| crystal | case | theory | remark | initial-state ΔBE(O 1s) vs. the O mean in the defect-free film [eV] | initial-state contribution to the O 1s binding energy shift, referenced to the same atom with no defect present [eV] |
|---|---|---|---|---|---|
| amorphous InGaZnO4 | O atom (bonded to 1 In and 2 Ga; 2.91 Å from the defect) at an O vacancy holding two H (charge 0; as one H on metal and a hydroxyl; the missing O was bonded to 3 In; nearest metals In at 2.0 Å, In at 2.1 Å, In at 2.3 Å, Zn at 3.0 Å and Zn at 3.2 Å) | r2SCAN | not checked against measurements; a learned potential made the glass; it may ionize in a larger cell; includes a lasting rearrangement of the glass; with the core hole its sign may differ | 0.46 | -0.03 |
| non-crystalline In–Ga–Zn oxide with [In]:[Ga]:[Zn] = 2:3:1 | O atom (bonded to 2 Ga and 1 Zn; 3.15 Å from the defect) at an O vacancy (charge +2; the missing O was bonded to 1 In and 2 Ga; nearest metals In at 2.2 Å, Ga at 2.2 Å, Ga at 2.3 Å, In at 3.4 Å and Zn at 3.4 Å) | r2SCAN | not checked against measurements; a learned potential made the glass; without the cell's charged background, about 0.2 eV higher per unit of positive charge; with the core hole its sign may differ | -0.54 | 0.02 |